First-principles data

According to r²SCAN, Al2Fe3Mg [P-3m1, No. 164] has a G of 58 GPa and an E-modulus of 146 GPa.
According to r²SCAN, Co3Ga2Mn6SiTi6 [P-3m1, No. 164] has a G of 87 GPa and an E-modulus of 210 GPa.